According to r2SCAN meta-GGA, nitrogen on the oxygen site adjacent to carbon on the oxygen site in baddeleyite-type hafnium(IV) oxide (charge +2, at a 3-fold site of O, C1 symmetry, local vibrational mode: the only one, mainly a stretch of N-C) (remark: its lab check passed, but had no case like this) has an isotope shift of the harmonic wavenumber (¹⁵N in place of ¹⁴N at the defect's N) of -26.1 cm-1 and an isotope shift of the harmonic wavenumber (¹³C in place of ¹²C at the defect's C) of -36.4 cm-1. At the rev-vdW-DF2 level, CH2NH adsorbed on Si-terminated ZrSi2(021) (axes c < a < b) (remark: this method missed its lab check on binding energies) shows a harmonic free energy of adsorption at 10 Pa (200 °C) of -0.58 eV, a harmonic free energy of adsorption at 10 Pa (300 °C) of -0.30 eV and a harmonic free energy of adsorption at 10 Pa (400 °C) of -0.03 eV. According to r2SCAN on r2SCAN+rVV10 geometries, a surface O atom (bonded to H and 3 Mg, and to Hf of the adsorbate; 0.2 Å above the adsorbate-free surface's top heavy atom; one of 2 alike) beside the adsorbed product of the step O-H* + Hf(NMe2)4 → O-Hf(NMe2)3* + HNMe2 on hydroxylated MgO(111) surface with 13.1 bridging OH groups per nm² (areal coverage of 1.09 per square nanometer) (remark: the product may have lower forms) has a Bader charge of O (ground state) of -1.46 e, a Bader charge of O (with the core hole, counting its charge) of -0.93 e and a range of the initial-state O 1s shifts over the like atoms (highest less lowest) of 0.11 eV. At the RPBE//rev-vdW-DF2 level, the reaction Ru(cymene)* → Ru(cyclo[C(C(CH3)2)CHCHC(CH3)CHCH])* + H* on Ru(0001) (cymene: p-cymene) shows an activation barrier from the adsorbed reactant of 1.35 eV. According to r2SCAN+rVV10, Mn_3/AlN(10-10) (clean surface) (lowest-energy structure found, unreacted with the surface) (remark: this method missed its lab check; the flat form isn't level) has a binding energy per atom against isolated adatoms (positive if bound) of 0.18 eV and a binding energy per atom against free atoms (positive if bound) of 2.45 eV. At the rev-vdW-DF2 level, Ir adatom on bare TiN(111), Ti-terminated (remark: the program warned about an electronic state) shows a distance to the nearest Ti atom (at the easiest hop's saddle) of 2.34 Å, a height above the clean surface's outermost atom (at the easiest hop's saddle) of 1.80 Å, a Bader charge (at the easiest hop's saddle) of -1.23 e and a magnitude of its Hirshfeld spin moment (at the easiest hop's saddle) of 0.04 μB. At the GGA-PBEsol level, the ledge along [1-10] on the (110)-oriented surface of tungsten silicide (C11b structure, unreconstructed, one layer high, from the vicinal (1 1 -1) surface with terraces 7.8 Å wide, third lowest-energy edge termination in PBEsol at midway chemical potentials, whose least coordinated atom is W with 5 neighbours, with 1 fewer Si atom per period than the crystal and its terraces would have, for the W atom with 8 neighbours within 3.13 Å) shows an outward displacement from the bulk site (normal to the vicinal surface) of -0.13 Å, a mean change in its bond lengths from the bulk of -1.3 % and a centre of its occupied d states (relative to the Fermi level) of -2.39 eV. At the HSE06 (relaxed in HSE06) level, chlorine incorporated in place of oxygen in the amorphous In2O3 network (in place of an O atom that was bonded to four In atoms at 2.05, 2.11, 2.20 and 2.23 Å) (remark: a learned potential made the glass; not checked against measurements; one site in one model; the ion has left its site, so it's more like an interstitial near a neutral vacancy) shows a transition level below conduction band (+1/-1) of -0.94 eV. According to r2SCAN+rVV10, the reaction Br* + H* → HBr(g) (recombinative desorption) at an atom of a step's edge and a top atom bonded to it (Si-Br and C-H) on 4H-polytype SiC, (000-1) surface with bilayer steps, remaining dangling bonds terminated by H (surface supercell of 2.62 nm²) (remark: this method missed its lab check on barriers; the saddle may be that of another motion) has an activation barrier of 3.65 eV, a reverse barrier (from the adsorbed products) of 0.11 eV and an overall barrier (largest rise from any state to a later one, desorption included) of 3.93 eV. At the r2SCAN meta-GGA level, an O atom (bonded to 1 In and 2 Ga; 3.64 Å from the defect) at interstitial H (charge +1; as a hydroxyl; nearest metals Ga at 2.4 Å, Ga at 2.6 Å, In at 2.6 Å, Ga at 2.8 Å and Ga at 2.9 Å) in a-In–Ga–Zn–O with cation ratio In:Ga:Zn = 1:4:1 (remark: not checked against measurements; a learned potential made the glass; includes a lasting rearrangement of the glass; without the cell's charged background, about 0.2 eV higher per unit of positive charge; with the core hole its sign may differ) shows an initial-state O 1s binding-energy shift (relative to its element's mean in the defect-free film) of -0.07 eV and an initial-state O 1s binding-energy shift (relative to the same atom without the defect) of -0.23 eV. At the r2SCAN+rVV10 level, HfO2 in the monoclinic P21/c phase with cation-site fractions of 3.12% Al and 3.12% Gd and a compensating O-site vacancy fraction of 1.56% (zero stress, one Hf30AlGdO63 special quasirandom structure (SQS)) (remark: not checked against measurements) shows a shortest edge of the pseudocubic cell of 5.104 Å, a middle edge of the pseudocubic cell of 5.179 Å and a longest edge of the pseudocubic cell of 5.252 Å. According to r2SCAN+rVV10, Mg+Hf co-substituted rocksalt AlN (cation-site fractions: 4.17% Mg, 4.17% Hf) (zero stress, one Al44Mg2Hf2N48 special quasirandom structure (SQS)) has a volume per cation site of 16.94 Å³. At the LAK ΔSCF on r2SCAN geometries level, amorphous InGaZnO4 (quenched structure 3, no defects) (remark: such values missed their lab check; a learned potential made the glass) shows a change in the mean binding-energy difference O 1s less In 3d (relative to crystalline In2O3) of 0.15 eV, a change in the mean binding-energy difference O 1s less Ga 2p (relative to crystalline β-Ga2O3) of -0.24 eV and a change in the mean binding-energy difference O 1s less Zn 2p (relative to crystalline ZnO) of -0.27 eV. At the r2SCAN-D4//ωB97X-D3(BJ) level, the initial complex formed between ZrF4 and CH3OH in the gas phase before protolytic cleavage to Zr(CH3O)F3 and HF (in the singlet electronic state) (remark: not checked against measurements) shows an enthalpy at 298 K relative to the separated reactants of -80.0 kJ/mol. According to PBE0-D3(BJ)//ωB97X-D3(BJ), the gas-phase dissociative electron attachment e⁻ + WCp(NO) → WCp + NO⁻ (remark: not checked against measurements; a ground state's spin is unsure; a structure keeps a stray imaginary mode) has a thermochemical threshold energy at 0 K of 3.73 eV. At the HISS + transition-state theory with a kT/h prefactor level, a Si dangling bond (backed by three Si, a centre of the Pb family) near the interface of SiO2 on Si(001), model 2 (1.1 Å into the Si from interface 1, total charge 0, reaction: Si-H → H in one of that atom's back bonds) (remark: one path at one site in one model; the same calculation in HSE06 missed its lab check) shows a log10 of the zero-point-corrected forward rate per second (at 125 °C) of -10.0, a log10 of the zero-point-corrected forward rate per second (at 400 °C) of -0.4, a log10 of the zero-point-corrected reverse rate per second (at 125 °C) of 9.6 and a log10 of the zero-point-corrected reverse rate per second (at 400 °C) of 11.2. At the r2SCAN meta-GGA level, an In atom (with a share of the trapped electrons; neighbours O at 2.05, 2.25 and 2.35 Å; H at 2.23 Å; nearest metal In at 2.91 Å; 1.71 Å from the defect) at an O vacancy holding one H (charge -1; as H on metal; the missing O was bonded to 3 In and 1 Ga; nearest metals In at 1.7 Å, Ga at 2.2 Å, In at 2.2 Å, Ga at 2.5 Å and Ga at 3.5 Å) in amorphous In-Ga oxide (In:Ga = 2:1) (remark: not checked against measurements; a learned potential made the glass; metals trap two of the electrons, and in HSE06 such forms are almost never as stable as charge +1; without the cell's charged background, about 0.2 eV higher per unit of positive charge; with the core hole its sign may differ) shows an initial-state In 1s binding-energy shift (relative to its element's mean in the defect-free film) of 0.55 eV and an initial-state In 1s binding-energy shift (relative to the same atom without the defect) of 0.81 eV. At the r2SCAN+rVV10 level, an unsupported (-111) nanosheet comprising 6 cationic layers of m-HfO2 (P21/c) (bare, doped with 1 Ta for Hf and 1 N for O per 44 Å² cell, dopants in the second cation layer) (remark: not checked against measurements) shows a shortest distance from Ta to N of 2.03 Å and a mean change in the bond vectors far from the dopants of 0.01 Å. At the r2SCAN on HSE06 geometries level, a silicon vacancy adjacent to fluorine on the oxygen site in alpha-quartz silicon(IV) oxide (#154) (charge -2, spin 1/2, about C1 symmetry, nucleus: O with 1 Si at 1.60 Å, with the most spin) (remark: HSE06, which gave the structure, may spread the hole too far) shows a quadrupole coupling eQVzz/h of ¹⁷O of -9.52 MHz and a net spin on the atom (in its Voronoi cell) of 0.615 electrons. At the ωB97M-V//ωB97X-D3(BJ) level, gaseous HfHF (name: fluorohydridohafnium) (remark: spin-contaminated) shows a ground-state spin multiplicity of 1. According to r2SCAN meta-GGA, the B atom at the coherent Ir/Ru interface with Ir(111) ∥ Ru(0001) (on the Ir site 4.1 Å from the interface, 1 solute atom per 0.77 nm², 1:1 surface cell match, 0° rotation, Ru strained by 0.5% and 0.5%) (remark: not checked against measurements; an idealized interface, with no sites tried inside the Ru; the solute relaxes over 1 Å off that site) has a segregation energy from an interstitial site in bulk Ir (negative if bound) of 0.63 eV. According to r2SCAN+rVV10, the reaction GaH(g) + NH2* → NH(GaH2)* (insertion in a surface bond) at a surface In atom on H-terminated InN(0001) apart from the reaction site (θ_H = 0.75 ML, neighbouring In site occupied by H, cell area 1.30 nm²) (remark: the surface rearranged as it relaxed) has a Ga-N distance at the transition state (a bond that the reaction forms) of 1.89 Å, a Ga-H distance at the transition state (a bond that the reaction forms) of 1.76 Å, a N-H distance at the transition state (a bond that the reaction breaks) of 1.58 Å and a lower bound on the transition state's imaginary frequency of 1306 cm-1. At the ωB97M-V//ωB97X-D3(BJ) level, the gas-phase dissociation HfF4(SMe2) → HfF3(SMe2) + F (remark: not checked against measurements) shows a bond dissociation energy at 0 K of 7.04 eV. At the transition-state theory on ωB97M-V//r2SCAN+rVV10 level, tris(dimethylamino)silane adsorbed on amorphous Si3N4, surface groups: 4.3 NH2/nm² + 4.3 NH/nm² (supercell area of 1.16 nm²) (remark: not checked against measurements; one patch of a glass that a learned potential made; the reference surface relaxed to a lower form; the slab has a lower form) shows a Arrhenius activation energy of molecular desorption (250 °C) of 0.80 eV, a log10 of the rate constant of molecular desorption in s⁻¹ (150 °C) of 8.6, a log10 of the rate constant of molecular desorption in s⁻¹ (250 °C) of 10.4, a log10 of the rate constant of molecular desorption in s⁻¹ (350 °C) of 11.7 and a log10 of the rate constant of molecular desorption in s⁻¹ (450 °C) of 12.5. According to LAK + Boltzmann transport with a constant relaxation time, bcc elemental thallium (DFT-r2SCAN optimised crystal structure) (remark: the same calculation in r2SCAN missed its lab check on Hall coefficients for a constant mean free path; the lattice has imaginary phonons at 295 K in one or more functionals) has an ordinary weak-field Hall coefficient at 295 K (negative if electron-like) of -0.539 ×10⁻¹⁰ m³/C. At the RPBE//rev-vdW-DF2 level, the reaction Co(iPr-amd)2* → Co(iPr-amd)* + iPr-amd* on Si-terminated CoSi2(111) (iPr-amd: N,N'-diisopropylacetamidinate) (remark: this method puts whole depositions too far uphill; may be bound too weakly, as this method favours another spin) shows a reaction energy (each species adsorbed separately) of -2.97 eV. According to HSE06 on r2SCAN geometries, an O atom (bonded to 3 In and 1 Zn; 2.80 Å from the defect) at an O vacancy holding one H (charge +1; as H on metal; the missing O was bonded to 1 In, 1 Ga and 1 Zn; nearest metals Ga at 1.9 Å, Zn at 2.3 Å, In at 2.6 Å, Zn at 3.0 Å and In at 3.5 Å) in a-In–Ga–Zn–O with cation ratio In:Ga:Zn = 4:2:3 (remark: such values missed their lab check; a learned potential made the glass) has a quadrupole coupling C_Q of ¹⁷O of -2.38 MHz. At the r2SCAN meta-GGA level, one impact of a neutral 4 eV Xe atom on bare Pt(111) (incident at 45° from the normal, on a line that passes 1.30 Å from Pt at the top and 0.93 Å from Pt at the top, slab at 0 K, at the moment of the greatest force on the projectile) (remark: not checked against measurements; one trajectory, not a mean) shows a potential energy (relative to the slab at rest and the projectile far away) of 1.72 eV. At the LAK level, LiAg2Al (#225) (DFT-r2SCAN optimised crystal structure) shows a ballistic conductance per area (across the (001) plane) of 0.857 ×10¹⁵ S/m², a ballistic conductance per area (across the (110) plane) of 0.844 ×10¹⁵ S/m² and a ballistic conductance per area (across the (111) plane) of 0.874 ×10¹⁵ S/m². According to DFT-LDA, Ti-doped polar orthorhombic Hf0.5Zr0.5O2 (Pca2₁) with Ti on 6.25% of cation sites ((111) film, in-plane biaxial strain -3%, a single quasi-random Hf15Zr15Ti2O64 configuration, best (lowest) unconstrained path found for reversing P in 32 f.u.) (remark: not checked against measurements; the path passes a structure below both polar states) has a switching barrier of 15.0 meV per formula unit. At the ωB97M-V//ωB97X-D3(BJ) level, gaseous OsOCl2 (name: dichlorooxoosmium) shows a Os 5d share of the orbital emptied by vertical ionization of 69 %, a Cl 3p share of the orbital emptied by vertical ionization of 30 % and a root-mean-square radius of the orbital emptied by vertical ionization of 1.6 Å. According to r2SCAN meta-GGA, vacancy-compensated 12.5 cation% Al-doped HfO2 in the polar Pca21 structure (3.12% of O sites vacant, layer-by-layer dopant filling of adjoining cation planes stacked along a) (Hf28Al4O62 simulation cell under stress-free conditions, homogeneous 180° switching through the Pbcm structure with oxygen crossing the metal-atom planes) (remark: not checked against measurements) has a switching barrier of 204.7 meV per formula unit, an energy of the reversed state relative to the start, with the dopants left in place of 48.1 meV per formula unit and a spontaneous polarization (half the charge switched along c) of 84.4 μC/cm².